Simulation summary

At the r2SCAN on r2SCAN+rVV10 geometries level, a surface Zr atom (bonded to 8 O; 1.9 Å below the adsorbate-free surface's top heavy atom) beside reacted SiH2Cl2 (split into SiH2 (on O) and 2 × Cl (on Zr)) on hydroxylated monoclinic ZrO2(-111), with 4.5 bridging OH per nm² (coverage 0.75 per nm²) (remark: other products may be lower) shows a ground-state Bader charge of Zr of 2.66 e and a Bader charge on Zr in the core-hole state, including the charge of the hole of 2.71 e. At the DFT (r2SCAN) level, an oxygen–hafnium divacancy (V_O–V_Hf) in HZO (Pc) (polar orthorhombic polymorph, (001) planes occupied alternately by hafnium and zirconium, defect of net charge -2 at the oxygen position 2.04 to 2.13 Å from 2 Hf and 2.17 Å from 1 Zr) shows a net atomic charge from Bader analysis for one Zr atom 3.4 Å from the center of the defect of 2.65 e, a net atomic charge from Bader analysis for one Zr atom 3.5 Å from the center of the defect of 2.63 e, a net atomic charge from Bader analysis for one O atom 3.8 Å from the center of the defect of -1.36 e and a net atomic charge from Bader analysis for one Zr atom 4.0 Å from the center of the defect of 2.65 e. According to r2SCAN on r2SCAN+rVV10 geometries, a Zr atom (in C8H24N4Zr; bonded to 4 N, and to Cl of the surface) of reacted Zr(NMe2)4 (split into C6H18ClN3Zr (with Cl from the slab, with no bond to the surface) and C2H6N (on Si)) on Si(100)-(2×1):Cl with Cl–Si–Si–Cl dimers (areal coverage of 0.85 per square nanometer) (remark: other products may be lower) has a ground-state Bader charge of Zr of 2.32 e, a Bader charge on Zr in the core-hole state, including the charge of the hole of 2.23 e and an increase in the adsorbate's Bader electron population with the core hole (an overestimate of the charge transfer) of 0.23.